compound; symmetry; case; theory; remark; result
Si(100)-(2×1) with H-saturated dimers (1 H on each dimer Si); -; recoil ejection of SiH from the surface, kick 25° from the outward normal at a random open azimuth to the group SiH as a whole, which has 3 Si-Si bonds to the surface and whose Si lies 1.39 Å below the highest atom, 1.18 nm² cell at 0 K; HSE06 on r2SCAN geometries; the same calculation in r2SCAN missed its lab check on differences between elements' cohesive energies; frozen-atom removal energy (to take neutral SiH far away with every atom frozen) 7.18 eV
gas-phase oxidative addition of HI to RhCl(PF3)2 to form RhHClI(PF3)2; -; -; r2SCAN-D4//ωB97X-D3(BJ); the same calculation in ωB97M-V missed its lab check on transition metals' reaction enthalpies; reaction enthalpy at 298 K -112.6 kJ/mol
tetragonal (P42/nmc) ZrO2 with Y on 6.25% of the cation sites, Ga on 6.25% of the cation sites and compensating vacancies on 3.12% of the O sites; -; stress-free, one quasi-random Zr28Y2Ga2O62 cell; hybrid DFT (HSE06); the same calculation in r2SCAN+rVV10 missed its lab check; "mean static permittivity (at fixed strain) 31.2; lowest principal static permittivity (at fixed strain) 28.1; middle principal static permittivity (at fixed strain) 30.1; highest principal static permittivity (at fixed strain) 35.5"
hcp Ru (21-31) twin grain boundary with Al solute atoms; -; substituted for Ru, areal solute concentration 3.21 atoms/nm²; LAK + Landauer transport; "the same calculation in r2SCAN missed its lab check on pure metals' clean boundaries; may not be converged"; "specific resistance added to the clean boundary's 0.189 fΩ m²; specific resistance 0.967 fΩ m²; mean electron reflection probability 59.5 %; Landauer conductance per area 0.6150 ×10¹⁵ S/m²"
bixbyite In2O3; Ia-3; manganese-for-indium substitution (Mn_In), charge 0, spin 2, on the In site with 6 O at a mean 2.19 Å, about C2 symmetry, nucleus: In with 6 O at 2.10 to 2.23 Å, 3.87 Å from the atom with the most spin, mean of 2 alike; r2SCAN on HSE06 geometries; -; net spin on the atom (in its Voronoi cell) 0.002 electrons
2H-MoS2; P63/mmc; C on S's site next to C on S's site, 2H polytype, at the measured lattice, charge -2, atom: C with 1 C at 1.66 Å and 3 Mo at 2.03 Å, part of the defect; r2SCAN ΔSCF; such values missed their lab check; "core-level C 1s binding-energy shift (relative to C on S's site at charge -2) 0.69 eV; initial-state part of the C 1s shift (relative to C on S's site at charge -2) 0.33 eV; final-state (screening) part of the C 1s shift (relative to C on S's site at charge -2) 0.36 eV"
clean TiN(100); -; "reaction [C2H3O2]* + Ru(EtCp)(dmpd) → dmpd* + [C2H3O2]Ru(EtCp)* (Ru(EtCp)(dmpd) = (2,4-dimethylpentadienyl)(ethylcyclopentadienyl)ruthenium) at a full inhibitor layer of acetic acid (bound by AcOH → C2H3O2* + ½ H2; 5.6 per nm²), 1.78 nm² periodic slab, gas held at 10 Pa"; transition-state theory on optB88-vdW//r2SCAN+rVV10; "not checked against measurements; from a constrained structure, not a true saddle; its electronic state is in doubt; with estimated vibrations"; "Arrhenius activation energy of the reaction from the adsorbed state (250 °C) 5.60 eV; log10 of the rate constant of the reaction from the adsorbed state in s⁻¹ (250 °C) -40.4"
amorphous In-Ga-O with In:Ga = 1:1; -; "O atom (neighbours Ga at 1.84 Å (which has 4 O), Ga at 1.92 Å (4 O), In at 2.25 Å (6 O); 2.44 Å from the defect) at interstitial H (charge -1; as H on metal; nearest metals Ga at 1.6 Å, Ga at 2.5 Å, Ga at 2.5 Å, In at 2.9 Å and Ga at 3.2 Å)"; HSE06 on r2SCAN geometries; "such values missed their lab check; a learned potential made the glass; usually not the lowest form at this charge"; "quadrupole coupling C_Q of ¹⁷O 3.70 MHz; field-gradient asymmetry η 0.58"